Crystal; Space group; System; Theory; Remark; Result
beta-iron monoboride; Pnma; (010) surface plane, 4.4 Å slab; DFT (PBE); -; "mean nearest-neighbour distance 1.930 Å; film thickness (nucleus to nucleus) 2.889 Å; shortest nearest-neighbor distance 1.781 Å"
indium aluminum nitride InAlN2; P3m1; (11-20) surface plane, 5.0 Å slab; DFT (r2SCAN); -; "mean nearest-neighbour distance 1.929 Å; film thickness (nucleus to nucleus) 3.758 Å; shortest nearest-neighbor distance 1.780 Å"
calcium cobalt phosphide CaCo2P2; I4/mmm; (100) surface plane, 7.6 Å slab; DFT (PBEsol); -; "mean nearest-neighbour distance 2.264 Å; film thickness (nucleus to nucleus) 6.242 Å; shortest nearest-neighbor distance 2.090 Å"
rock-salt zirconium nitride; -; (001) surface plane, 11.5 Å slab; DFT (PBE); -; "mean nearest-neighbour distance 2.246 Å; film thickness (nucleus to nucleus) 9.285 Å; shortest nearest-neighbor distance 2.175 Å"
tungsten; Im-3m; (110) surface plane, 20.1 Å slab; DFT (PBEsol); -; "mean nearest-neighbour distance 2.702 Å; film thickness (nucleus to nucleus) 17.68 Å; shortest nearest-neighbor distance 2.668 Å"
indium; P63/mmc; (10-10) surface plane, 11.6 Å slab; DFT (PBEsol); -; "mean nearest-neighbour distance 3.214 Å; film thickness (nucleus to nucleus) 9.214 Å; shortest nearest-neighbor distance 3.200 Å"
CuPt-ordered GaAlAs2; -; (11-20) surface plane, 4.1 Å slab; DFT (PBE); -; "mean nearest-neighbour distance 2.426 Å; film thickness (nucleus to nucleus) 2.529 Å; shortest nearest-neighbor distance 2.420 Å"
Hf4P2Se3SCl2; -; sheet; DFT (PBEsol); -; "mean nearest-neighbour distance 2.553 Å; vertical distance between the top and bottom atoms 3.131 Å; cell length a 7.310 Å; b 12.74 Å; average bond length from S to its 3 closest atoms 2.546 Å; average bond length from Se to its 3 closest atoms 2.644 Å"
c-boron nitride; -; (110) surface plane, 9.0 Å slab; DFT (PBE); -; "mean nearest-neighbour distance 1.527 Å; film thickness (nucleus to nucleus) 7.686 Å; shortest nearest-neighbor distance 1.460 Å"
In2SnSiO7; Cm; (010) surface, 4.4 Å film; DFT (PBEsol); -; "mean nearest-neighbour distance 1.849 Å; film thickness (nucleus to nucleus) 3.600 Å; shortest nearest-neighbor distance 1.614 Å"
Ti4CN3; C2/m; (010) surface, 7.5 Å film; DFT (PBEsol); -; "mean nearest-neighbour distance 2.022 Å; film thickness (nucleus to nucleus) 6.070 Å; shortest nearest-neighbor distance 1.965 Å"
lead tin selenide PbSn4Se5; I4/mmm; (100) surface plane, 4.2 Å slab; DFT (PBEsol); -; "mean nearest-neighbour distance 2.760 Å; film thickness (nucleus to nucleus) 2.202 Å; shortest nearest-neighbor distance 2.748 Å"
YVS6; Pm; sheet, 2 layers; rev-vdW-DF2; -; "mean nearest-neighbour distance 2.292 Å; vertical distance between the top and bottom atoms 15.54 Å; mean layer spacing 9.211 Å"
titanium orthosilicate; Cmmm; (010) surface plane, 12.7 Å slab; DFT (PBE); -; "mean nearest-neighbour distance 1.819 Å; film thickness (nucleus to nucleus) 12.09 Å; shortest nearest-neighbor distance 1.706 Å"
baddeleyite-type TaNO; -; (001) surface plane, 5.2 Å slab; DFT (PBE); -; "mean nearest-neighbour distance 1.928 Å; film thickness (nucleus to nucleus) 4.542 Å; shortest nearest-neighbor distance 1.909 Å"
MgBi intermetallic; -; (11-20) surface slab, t ≈ 9 Å, outermost Mg atoms replaced with Zn; DFT (PBEsol); -; "mean nearest-neighbour distance 2.941 Å; vertical distance between the top and bottom atoms 6.807 Å; nearest-neighbour separation between a substitutional atom and the host film 2.888 Å"
RbFe2Bi2 intermetallic; I4/mmm; (101) surface plane, 3.5 Å slab; DFT (PBEsol); -; "mean nearest-neighbour distance 2.688 Å; film thickness (nucleus to nucleus) 2.475 Å; shortest nearest-neighbor distance 2.284 Å"
W3Re intermetallic; Immm; (010) surface plane, 8.9 Å slab; DFT (r2SCAN); -; "mean nearest-neighbour distance 2.667 Å; film thickness (nucleus to nucleus) 6.632 Å; shortest nearest-neighbor distance 2.610 Å"
nickel indium antimonide Ni4InSb; P-6m2; (11-20) surface plane, 4.2 Å slab; DFT (LDA); -; "mean nearest-neighbour distance 2.468 Å; film thickness (nucleus to nucleus) 2.835 Å; shortest nearest-neighbor distance 2.445 Å"
wurtzite CdS; P63mc; (10-10) surface, 10.7 Å film; DFT (r2SCAN); -; "mean nearest-neighbour distance 2.490 Å; film thickness (nucleus to nucleus) 8.853 Å; shortest nearest-neighbor distance 2.421 Å"
GaAl2; C2/c; (001) surface, 4.6 Å film; DFT (PBEsol); -; "mean nearest-neighbour distance 2.848 Å; film thickness (nucleus to nucleus) 2.488 Å; shortest nearest-neighbor distance 2.832 Å"
MoReSe4; Cm; sheet, 1 layer; PBE+D3(BJ); -; "mean nearest-neighbour distance 2.518 Å; vertical distance between the top and bottom atoms 3.609 Å; cell length a 3.207 Å; b 5.717 Å"
TaSnSe4; P2/m; sheet, 1 layer; PBE+D3(BJ); doubtful: the cell's symmetry or starting geometry may have kept it from a lower structure; mean nearest-neighbour distance 2.625 Å
ZnGeAs2; -; (110) film, about 8 Å thick, with Bi for the outermost As; DFT (LDA); -; "mean nearest-neighbour distance 2.417 Å; vertical distance between the top and bottom atoms 7.401 Å; nearest-neighbour separation between a substitutional atom and the host film 2.584 Å"